At the DFT (PBEsol) level, wurtzite cadmium(II) selenide (P63mc) (remark: doubtful) shows a CTE ∥ c at room temperature of 2.518 ppm/°C. As measured, it has a linear thermal expansion coefficient of 2.9 10⁻⁶/K (hexagonal, along c). According to DFT (PBEsol), α-cristobalite SiO2 (P41212) (remark: doubtful) has a CTE ∥ c at room temperature of 41.66 ppm/°C. Measurements on it find a linear thermal expansion coefficient of 52.7 10⁻⁶/K (low cristobalite, along c, 301 to 491 K). According to DFT (PBEsol), 3R-copper(I) gallium oxide (remark: doubtful) has a CTE ∥ c at room temperature of 2.145 ppm/°C.